compound, symmetry, functional, 5d-projected electron count per La site in the occupied bands, La 5d-band center vs. VBM (occupied states) [eV], 4f-projected electron count per La site in the occupied bands, La 4f-band center vs. VBM (occupied states) [eV], 1s-projected electron count per H site in the occupied bands, H 1s-band center vs. VBM (occupied states) [eV]
LaP3O9·3H2O, P-6, r²SCAN, 1.0, -3.51, 0.2, -2.37, 0.3, -6.13